Simulation summary

| Compound | Case | Method | Remark | Result |
|---|---|---|---|---|
| α-cristobalite SiO2(101) surface with 4.9 single silanol groups per nm² | band of the O-H stretch of OH bonded to Sn (one mode per cell) at the reacting site after the step Sn-O-H* + HfCl4 → Sn-O-HfCl3* + HCl (earlier: SnCl4 binds at O-H and loses Cl as HCl, then H2O replaces the grafted group's Cl with OH, releasing HCl (three times)), in-plane cell area of 1.6 nm² | DFT-PBEsol | not checked against measurements; the product may have lower forms; rough, from few k-points | absolute IR intensity A per cell (E ∥ surface, both directions summed) 110 km/mol |
| otherwise H-passivated Si(001)-(2×1) surface | band of the umbrella of GeH3 bonded to Sn (one mode per cell) at the reacting site after the step Ge2H6(g) → GeH3* + GeH3* (at the two atoms of one dimer (bare Si and bare Sn)), in-plane cell area of 2.4 nm² | r2SCAN+rVV10 | not checked against measurements; the product may have lower forms | per-cell infrared absorption intensity for light polarized normal to the surface 68 km/mol |